DFT results

Calculations on the (211) surface of Lu6Nb2C7 in Fm-3m with r2SCAN yield a surface energy of 1.83 J/m².

With r2SCAN, we obtain for the (11-22) surface plane of Ni4As3P2 in No. 187 (spin-paired calculation) a surface energy of 0.87 J/m².

With r²SCAN+rVV10, we obtain for Cd3Te2Cl2 in No. 137 a formation energy of -0.87 eV per atom.

With r2SCAN, we obtain for Fe5Co4 in No. 139 a formation energy of -0.15 eV per atom.

Calculations on Sr16W7PoO40 in P1 with r²SCANh yield a magnetic moment of 0.00 μB per atom.

Calculations on ScGa3N4 in Cmcm with HSE06 yield a computed band gap of 3.60 eV.

Calculations on Be24Hf23Zr2Te24 in No. 25 with r²SCAN+rVV10 yield a magnetic moment of 0.00 μB per atom.

Calculations on Ba2BiRhO5 in No. 63 with HSEsol yield a volume of 15.2 Å³ per atom.